formula; space group; method; vibrational Helmholtz free energy at 50 K [meV per atom]; vibrational Helmholtz free energy at 100 K [meV per atom]; vibrational Helmholtz free energy at 200 K [meV per atom]; vibrational Helmholtz free energy at 298 K [meV per atom]; vibrational Helmholtz free energy at 600 K [meV per atom]; vibrational Helmholtz free energy at 1000 K [meV per atom]
Ti4GeC3 MAX phase; -; r²SCAN; 73; 72; 65; 52; -25; -180
indium β-alumina (InAl11O17); -; r²SCAN; 89; 88; 82; 72; 7; -130
CdPo; F-43m; r²SCAN+rVV10; 12; 1; -36; -86; -282; -603
Cu3TaSe2S2; Cmm2; r²SCAN; 33; 28; 9; -21; -156; -394
K6CdO4; P63mc; r²SCAN; 33; 30; 11; -18; -150; -383
Er2SiO4Se; Pbcm; r²SCAN; 68; 66; 55; 36; -59; -238
MgNi3B2; P6422; r²SCAN; 62; 61; 52; 36; -51; -222
Cs5As2Br12; R-3m; r²SCAN+rVV10; 14; 4; -31; -78; -267; -578